First-principles data

With PET-OMat-S (machine-learned potential), we obtain for Hf5ZrN6 [P2/m] (+2% biaxial strain in the (001) plane) an E(ε) − E(0) of 11.45 meV atom⁻¹ and a mean in-plane normal stress in the tension-positive convention of 7.779 GPa.

With PBEsol, we obtain for AlInO$_3$ [#160] ((11-20) plane strained biaxially by -3%, remaining dimensions unchanged) an E(ε) − E(0) of 30.25 meV atom⁻¹ and a mean in-plane normal stress in the tension-positive convention of -15.22 GPa.